Calculated properties

Task: estimate the r²SCAN result for the (3̄11) interface between twin-related β-Ga₂O₃ domains (remark: not checked against measurements).
Answer: σGB (grain boundary energy) 1.022 J m-2 and interfacial excess volume per unit area 0.24 angstrom

Q: What does RPBE give for the Σ17 (223)[1-10] symmetric tilt grain boundary in L12 Al3Sc (remark: not checked against measurements)?
A: The σGB (grain boundary energy) is 0.687 J m-2.

Q: What does GGA-PBEsol give for the (321) twin boundary in rutile TiO2 (remark: not checked against measurements; may depend on the cell's size; a lower structure may exist; the boundary is a wide layer)?
A: The σGB (grain boundary energy) is 0.667 J m-2.

Q: What does RPBE give for CSL Σ3 asymmetric tilt grain boundary (11 11 1̄)/(115), common axis [11̄0], in fcc aluminum (remark: the same calculation in r2SCAN missed its lab check)?
A: The σGB (grain boundary energy) is 0.279 J m-2.

Q: What does RPBE give for the Σ3 (22-1)/(001)[1-10] asymmetric tilt grain boundary in rock-salt TiC (remark: not checked against measurements)?
A: The σGB (grain boundary energy) is 1.965 J m-2.

Q: What does RPBE give for the Σ53 (720)[001] symmetric tilt grain boundary in fcc Cu (remark: the same calculation in r2SCAN missed its lab check)?
A: The σGB (grain boundary energy) is 0.819 J m-2.

Task: estimate the GGA-PBEsol result for the WC(112̄4) twin GB (WC prototype) (remark: not checked against measurements; a lower structure may exist).
Answer: σGB (grain boundary energy) 3.636 J m-2

Task: estimate the r²SCAN result for the (105)[010] symmetric tilt grain boundary in C11b WSi2 (remark: not checked against measurements).
Answer: grain boundary formation energy 1.802 J m-2 and excess volume per unit interface area 0.25 angstrom

Task: estimate the GGA-PBEsol result for the Σ99 (7 7 10)[1-10] symmetric tilt grain boundary in bcc W (remark: the same calculation in r2SCAN missed its lab check).
Answer: σGB (grain boundary energy) 2.434 J m-2

Q: What does r²SCAN give for the (112̄7)[11̄00] symmetric tilt grain boundary of hcp Hf (remark: this method missed its lab check; may depend on the cell's size)?
A: The grain boundary formation energy is 0.978 J m-2 and the excess volume per unit interface area is 0.14 angstrom.

Q: What does GGA-PBEsol give for the Σ35 (513)[11-2] symmetric tilt grain boundary in fcc Au (remark: the same calculation in r2SCAN missed its lab check)?
A: The σGB (grain boundary energy) is 0.531 J m-2.

Q: What does GGA-PBEsol give for the asymmetric 55.9° tilt grain boundary about [110], (-1 1 11)/(-7 7 5) in bcc Mo (remark: not checked against measurements)?
A: The grain boundary formation energy is 2.05 J m-2.

Task: estimate the GGA-PBEsol result for the Σ11 (113)[1-10] symmetric tilt grain boundary in diamond-cubic Si (remark: not checked against measurements).
Answer: σGB (grain boundary energy) 0.368 J m-2

Task: estimate the HSE result for the Σ7 (111) twist grain boundary in diamond-cubic Ge (remark: not checked against measurements; may depend on the cell's size).
Answer: σGB (grain boundary energy) 0.506 J m-2

Q: What does r²SCAN give for the (112̄4)[11̄00] symmetric tilt grain boundary of hcp Ti (remark: this method missed its lab check)?
A: The grain boundary formation energy is 0.407 J m-2 and the excess volume per unit interface area is 0.16 angstrom.

Task: estimate the HSE result for the Σ13 (431)[-111] symmetric tilt grain boundary in rock-salt MgO (remark: not checked against measurements).
Answer: σGB (grain boundary energy) 2.416 J m-2